First-principles data

Nb₂AuB₂ (Cmmm, orthorhombic), gold-197 Mössbauer spectra / r2SCAN / quadrupolar splitting for Au 1.11 mm/s / electric field gradient (EFG) V_zz at gold nuclei 9.70 ×10²¹ V/m² / gold electric field gradient (EFG) asymmetry parameter 0.69
Co₂NiIrAl₄ (R3̄m, rhombohedral), iridium-193 Mössbauer spectra / r2SCAN / quadrupolar splitting for Ir 0.27 mm/s / electric field gradient (EFG) V_zz at iridium nuclei 1.73 ×10²¹ V/m² / iridium electric field gradient (EFG) asymmetry parameter 0.25
Y₂Ir₂Ga₃ (C2/m, monoclinic), iridium-193 Mössbauer spectra / r2SCAN / quadrupolar splitting for Ir 2.66 mm/s / electric field gradient (EFG) V_zz at iridium nuclei 16.1 ×10²¹ V/m² / iridium electric field gradient (EFG) asymmetry parameter 0.65
TiV₅Au₂ (P4̄m2, tetragonal), gold-197 Mössbauer spectra / r2SCAN / quadrupolar splitting for Au 0.18 mm/s / electric field gradient (EFG) V_zz at gold nuclei 1.70 ×10²¹ V/m² / gold electric field gradient (EFG) asymmetry parameter 0.05
Ag₆AuZn (Amm2, orthorhombic), gold-197 Mössbauer spectra / r2SCAN / quadrupolar splitting for Au 0.32 mm/s / electric field gradient (EFG) V_zz at gold nuclei 2.99 ×10²¹ V/m² / gold electric field gradient (EFG) asymmetry parameter 0.01
PdPt₃Au (C2/m, monoclinic), gold-197 Mössbauer spectra / r2SCAN / quadrupolar splitting for Au -0.58 mm/s / electric field gradient (EFG) V_zz at gold nuclei -5.47 ×10²¹ V/m² / gold electric field gradient (EFG) asymmetry parameter 0.14
Ca₂Ag₃AuAl₄ (P4̄m2, tetragonal), gold-197 Mössbauer spectra / r2SCAN / quadrupolar splitting for Au 0.24 mm/s / electric field gradient (EFG) V_zz at gold nuclei 2.22 ×10²¹ V/m² / gold electric field gradient (EFG) asymmetry parameter 0.00
Zr₄AuC₂S (P6̄m2, hexagonal), gold-197 Mössbauer spectra / r2SCAN / quadrupolar splitting for Au -3.06 mm/s / electric field gradient (EFG) V_zz at gold nuclei -28.9 ×10²¹ V/m² / gold electric field gradient (EFG) asymmetry parameter 0.00
MgRhIrO₆ (P3̄1c, trigonal), iridium-193 Mössbauer spectra / r2SCAN / quadrupolar splitting for Ir 2.07 mm/s / electric field gradient (EFG) V_zz at iridium nuclei 13.4 ×10²¹ V/m² / iridium electric field gradient (EFG) asymmetry parameter 0.00
MgIr₃B (R3̄m, rhombohedral), iridium-193 Mössbauer spectra / r2SCAN / quadrupolar splitting for Ir -3.64 mm/s / electric field gradient (EFG) V_zz at iridium nuclei -21.9 ×10²¹ V/m² / iridium electric field gradient (EFG) asymmetry parameter 0.71
HfTiMn2Ir2Al2 (P-4m2), 193Ir Mössbauer spectrum / r2SCAN / quadrupolar splitting for Ir 0.39 mm/s / electric field gradient (EFG) V_zz at iridium nuclei 2.20 ×10²¹ V/m² / iridium electric field gradient (EFG) asymmetry parameter 0.99
Ag₆Au₂Zn (C2/m, monoclinic), gold-197 Mössbauer spectra / r2SCAN / quadrupolar splitting for Au -0.51 mm/s / electric field gradient (EFG) V_zz at gold nuclei -4.52 ×10²¹ V/m² / gold electric field gradient (EFG) asymmetry parameter 0.66
Mg₈AuSn₂ (Immm, orthorhombic), gold-197 Mössbauer spectra / r2SCAN / quadrupolar splitting for Au -1.00 mm/s / electric field gradient (EFG) V_zz at gold nuclei -9.02 ×10²¹ V/m² / gold electric field gradient (EFG) asymmetry parameter 0.52
BaLaAuSe₃ (P2₁/m, monoclinic), gold-197 Mössbauer spectra / r2SCAN+rVV10 / quadrupolar splitting for Au 1.18 mm/s / electric field gradient (EFG) V_zz at gold nuclei 11.0 ×10²¹ V/m² / gold electric field gradient (EFG) asymmetry parameter 0.21
Y₃Mg₃Ir₂Cu (P6̄2m, hexagonal), iridium-193 Mössbauer spectra / r2SCAN / quadrupolar splitting for Ir 2.46 mm/s / electric field gradient (EFG) V_zz at iridium nuclei 15.9 ×10²¹ V/m² / iridium electric field gradient (EFG) asymmetry parameter 0.00
HgIr(PO₄)₂ (C2/m, monoclinic), iridium-193 Mössbauer spectra / r2SCAN / quadrupolar splitting for Ir -2.92 mm/s / electric field gradient (EFG) V_zz at iridium nuclei -18.9 ×10²¹ V/m² / iridium electric field gradient (EFG) asymmetry parameter 0.15